Simulation summary

free-standing ZrO2 slab (parent phase: polar orthorhombic Pca21, orientation: (001), cation layers: 2), polar axis along c, 2 H2O adsorbed on each surface per 27 Å² cell | PBEsol on r2SCAN+rVV10 geometries (remark: the same calculation in r2SCAN+rVV10 missed its lab check; includes the effect of the field from its faces' net charge; it may have no barrier to the lower form; rough, as the bare film leaves this phase; only metastable) | mean H2O uptake energy per molecule, relative to the adsorbate-free film (negative if downhill): -1.179 eV